Calculated properties

Within r2SCAN+U, Rb2NiPt2O6 [C2/m] is found to have a nearest neighbours (Pt–O) of 2.04 Å, a nearest neighbours (Ni–O) of 2.09 Å and a nearest neighbours (Rb–O) of 2.80 Å.